Crystal  System  Theory  Remark  Result
Ga-on-Si substitution near the SiO2/polar GaN interfaces  a-SiO2/GaN(000-1) N-face, interface 2, 1.3 Å into the a-SiO2, site bonded to 1 N and 3 O  HISS  one site in one model; a metastable level in HSE06; involves a charge at which the stack's own anions bond to each other; the same calculation in HSE06 missed its lab check  transition level above valence band of GaN (+1/0) 1.99 eV
gallium dangling bond back-bonded to three N atoms with an O atom added, near the interface of Al2SiO5 on GaN(0001)  interface 1 (Al2SiO5 on Ga-polar GaN(0001)), 0.8 Å into the GaN  r2SCAN meta-GGA  one site in one model; a lower structure may be missing; the passivant also bonds to other atoms; includes a wider rearrangement of the stack; the same calculation in HSE06 missed its lab check  transition level above valence band of GaN (+1/0) 0.14 eV; transition level above valence band of GaN (0/-1) 0.61 eV